Computed values

[harmonic transition-state theory on RPBE//rev-vdW-DF2] elementary step CH3CH(CH3)OH* → CH3CH(CH2)OH* + H* on PF3-covered Ir(111) with 2.9 preadsorbed PF3 per nm², periodic surface cell of 1.03 square nanometres (remark: may be too fast, as any rise to the separated fragments isn't counted): log10(k1/s⁻¹), forward step, T = 200 °C = 1.4, log10(k1/s⁻¹), forward step, T = 300 °C = 3.2, log10(k1/s⁻¹), forward step, T = 400 °C = 4.5
[harmonic transition-state theory on RPBE//rev-vdW-DF2] the reaction CHC* → CH* + C* on Si/Ti-terminated C54-TiSi2(131) (axes a < b < c): log10(k1/s⁻¹), forward step, T = 200 °C = -1.3, log10(k1/s⁻¹), forward step, T = 300 °C = 1.2, log10(k1/s⁻¹), forward step, T = 400 °C = 3.0
[harmonic transition-state theory on RPBE//rev-vdW-DF2] N2H4* dissociation to 2 NH2* on Mo(110) pre-covered with 5.3 Cl atoms/nm², periodic surface cell of 1.12 square nanometres (remark: the layer rearranges into a higher form than its reference, and a lower one may exist): log10(k1/s⁻¹), forward step, T = 200 °C = 10.9, log10(k1/s⁻¹), forward step, T = 300 °C = 11.3, log10(k1/s⁻¹), forward step, T = 400 °C = 11.6, log10 of the reverse rate constant in s⁻¹ at 300 °C, per site at unit coverages = -7.9
[harmonic transition-state theory on RPBE//rev-vdW-DF2] reaction Al(CH3CH(CH2)CH3)(iPr-amd)* → Al(CH3CH(CH2)CH3)* + iPr-amd* on Al-terminated NiAl(100), iPr-amd: N,N'-diisopropylacetamidinate (remark: DFT didn't follow the whole path): log10(k1/s⁻¹), forward step, T = 200 °C = 5.1, log10(k1/s⁻¹), forward step, T = 300 °C = 6.6, log10(k1/s⁻¹), forward step, T = 400 °C = 7.6, log10 of the reverse rate constant in s⁻¹ at 300 °C, per site at unit coverages = -6.1
[harmonic transition-state theory on optB88-vdW//rev-vdW-DF2] reaction Al(hfac)(CH3)* → Al(CH3)* + hfac* on Al/Cu-terminated η2-CuAl(001) (axes b < c < a), hfac: hexafluoroacetylacetonate (remark: the same calculation in rev-vdW-DF2 missed its lab check on barriers; a lower path, on which other bonds change too, may exist): log10(k1/s⁻¹), forward step, T = 200 °C = -7.2, log10(k1/s⁻¹), forward step, T = 300 °C = -3.5, log10(k1/s⁻¹), forward step, T = 400 °C = -0.9, log10 of the reverse rate constant in s⁻¹ at 300 °C, per site at unit coverages = 5.1
[harmonic transition-state theory on optB88-vdW//rev-vdW-DF2] reaction Ru(tmm)(CO)3* → Ru(CH2C(CH)CH2)(CO)3* + H* on Al-terminated RuAl(100) precovered with 22.3 Ru per nm², 1.61 nm² cell, tmm: trimethylenemethane (remark: the same calculation in rev-vdW-DF2 missed its lab check on clean surfaces' barriers; an adsorbed state may be short-lived; it may split as it lands; the program warned about an electronic state; the search may have missed a lower arrangement of the layer; may be too fast, as any rise to the separated fragments isn't counted): log10(k1/s⁻¹), forward step, T = 200 °C = 8.1, log10(k1/s⁻¹), forward step, T = 300 °C = 9.0, log10(k1/s⁻¹), forward step, T = 400 °C = 9.6
[harmonic transition-state theory on optB88-vdW//rev-vdW-DF2] the reaction CH2CHCH* → CH2CCH* + H* on Rh(100) (remark: the same calculation in rev-vdW-DF2 missed its lab check on barriers): log10(k1/s⁻¹), forward step, T = 200 °C = 10.9, log10(k1/s⁻¹), forward step, T = 300 °C = 11.3, log10(k1/s⁻¹), forward step, T = 400 °C = 11.6, log10 of the reverse rate constant in s⁻¹ at 300 °C, per site at unit coverages = 7.5
[harmonic transition-state theory on optB88-vdW//rev-vdW-DF2] H loss from adsorbed Si3H8 to give SiH3SiH2SiH2* and H* on the Ni/Si termination of NiSi(111) after preadsorption of 2.6 PF3/nm², periodic surface cell of 1.16 square nanometres (remark: the same calculation in rev-vdW-DF2 missed its lab check on clean surfaces' barriers; an adsorbed state may be short-lived): log10(k1/s⁻¹), forward step, T = 200 °C = 9.5, log10(k1/s⁻¹), forward step, T = 300 °C = 10.1, log10(k1/s⁻¹), forward step, T = 400 °C = 10.5
[harmonic transition-state theory on r2SCAN+rVV10//rev-vdW-DF2] CH3CH2I* → CH2CH2I* + H* on Ru(0001) precovered with 1.3 hfac nm⁻², 1.59 nm² cell, hfac: hexafluoroacetylacetonate (remark: the same calculation in rev-vdW-DF2 missed its lab check on clean surfaces' barriers; may be too fast, as any rise to the separated fragments isn't counted; a reactant or product has no intact minimum; further bonds break past the saddle): log10(k1/s⁻¹), forward step, T = 200 °C = 11.0, log10(k1/s⁻¹), forward step, T = 300 °C = 11.4, log10(k1/s⁻¹), forward step, T = 400 °C = 11.7
[harmonic transition-state theory on rev-vdW-DF2] the reaction Si2Cl6* → SiCl2SiCl3* + Cl* on Si-terminated CoSi2(111) precovered with 5.4 CH2CHCH2 per nm², 1.12 nm² cell (remark: this method missed its lab check on clean surfaces' barriers; the surface itself rearranges; the barrier may be too high, as the path starts above the reactants' lowest state; the layer rearranges into a higher form than its reference, and a lower one may exist; the barrier may be too low, as DFT didn't follow the whole path; may be too fast, as any rise to the separated fragments isn't counted): log10(k1/s⁻¹), forward step, T = 200 °C = -1.2, log10(k1/s⁻¹), forward step, T = 300 °C = 1.3, log10(k1/s⁻¹), forward step, T = 400 °C = 3.0
[harmonic transition-state theory on RPBE//rev-vdW-DF2] the reaction tmeda* → CH3N(CH3)CH2CH2* + N(CH3)2* on Al-terminated Ni2Al3(10-11), tmeda: tetramethylethylenediamine: log10(k1/s⁻¹), forward step, T = 200 °C = 4.0, log10(k1/s⁻¹), forward step, T = 300 °C = 5.7, log10(k1/s⁻¹), forward step, T = 400 °C = 7.0, log10 of the reverse rate constant in s⁻¹ at 300 °C, per site at unit coverages = -14.2, log10 of the reactive sticking coefficient at 300 °C = -12.8
[harmonic transition-state theory on r2SCAN+rVV10//rev-vdW-DF2] the reaction Mo(C6H6)* → Mo* + C6H6* on Si-terminated Mo5Si3(110) (remark: the same calculation in rev-vdW-DF2 missed its lab check on barriers; only an estimate, as no saddle converged): log10(k1/s⁻¹), forward step, T = 200 °C = -14.1, log10(k1/s⁻¹), forward step, T = 300 °C = -9.4, log10(k1/s⁻¹), forward step, T = 400 °C = -6.1